Simulation summary

Within PET-OMAD-S (machine-learned potential), a Cl_{Se} center in rhombohedral ordered PbS0.25Se0.25Te0.5 (R-3m) (1 in 4) is found to have a ΔE_sub of -0.46 eV. hexagonal SrCuGe (strontium copper germanide) (P-6m2) was studied in v2-sregTM (remark: doubtful), where its density of states within about 0.4 eV of the Fermi energy equals 0.550 states/eV per atom. A (1 0 0) slab of monoclinic ordered In0.6Ga0.4P (C2) (18.0 Å film) was studied in PET-OMat-S+D3(BJ) (machine-learned potential), where its surface energy per unit area equals 1.20 J m-2. A Pd_{Ir} center in cubic IrO2 (iridium oxide) (Pa-3) (1 in 16) was studied in r²SCAN, where its density of states within about 0.4 eV of the Fermi energy equals 0.600 states/eV per atom. A neutral Cu_{Pd} center in cubic NbPdCu4 intermetallic (F-43m) (24-atom cell) was studied in HSE, where its density of states within about 0.4 eV of the Fermi energy equals 0.403 states/eV per atom. Within GGA-PBEsol, a Re_{Ti} center in cubic TiCu2Al intermetallic (Fm-3m) (1 in 8) is found to have a density of states within about 0.4 eV of the Fermi energy of 0.553 states/eV per atom. Within r²SCAN, monoclinic Pb4Se4Sn3Te4Zn (C2/m) is found to have a crystallographic density Dx of 7.126 g/cm3, a mean nearest-neighbour distance of 2.987 Å, an a of 15.08 Å, a b lattice parameter of 8.890 Å, a unit-cell edge length c of 8.877 Å and an angle between the a and c axes of the conventional cell of 125.6 degrees. The (110) surface of SrAg2Al2 (P4/nmm) (4.4 Å film) was studied in r2SCAN+SOC, where its calculated band gap equals 0.00 eV. Within r2SCAN-L, tetragonal TiWPt2Si4 (titanium tungsten platinum silicide) (P4/mmm) is found to have a density of states within about 0.4 eV of the Fermi energy of 0.480 states/eV per atom. Within HSE, a (11-20) slab of rhombohedral ordered In0.5GaAl0.5O3 (R-3) (10.3 Å film) is found to have a surface energy per unit area of 1.24 J m-2. A (0 1 0) slab of orthorhombic ordered Hf0.5ZrTi0.5N (Amm2) (15.2 Å film) was studied in MACE-MPA-0 (machine-learned potential), where its surface energy per unit area equals 1.95 J m-2. Within LDA, Cu2Si (P-62m) is found to have a calculated band gap of 0.00 eV.